{"compound": "4H-SiC", "system": "Ge–Mg defect pair (Ge_{Si}–Mg_{Si}), on the hexagonal site of Si and the quasi-cubic site of Si, net spin 3 μB at charge +1 and 2 μB at charge 0", "method": "HISS", "remark": "the pair isn't bound at some charges", "mass-weighted displacement ΔQ between charge states +1 and 0 [amu^½ Å]": 0.90, "maximum ionic displacement between the +1 and 0 charge states [Å]": 0.06}
{"compound": "diamond cubic Si", "system": "Sn–Te defect pair (Sn_{Si}–Te_{Si}), net spin 0 μB at charge +2 and 1 μB at charge +1", "method": "HSE06", "mass-weighted displacement ΔQ between charge states +2 and +1 [amu^½ Å]": 0.82, "maximum ionic displacement between the +2 and +1 charge states [Å]": 0.05}